gaseous HfF2(NH3) (name: amminedifluorohafnium) was studied in ωB97X-D3(BJ), where its Hirshfeld charge on the Hf atom equals 0.34 e, its Hirshfeld charge on each F atom equals -0.29 e and its Hirshfeld charge on the ammine ligand equals 0.25 e.

gaseous HfEt(NMe2)2⁻ (singlet, anion of: bis(dimethylamido)(ethyl)hafnium) was studied in ωB97X-D3(BJ) (remark: more diffuse functions might bind the anion more), where its Hirshfeld charge on the Hf atom equals 0.16 e, its Hirshfeld charge on the ethyl ligand equals -0.41 e and its Hirshfeld charge on each dimethylamido ligand equals -0.38 e.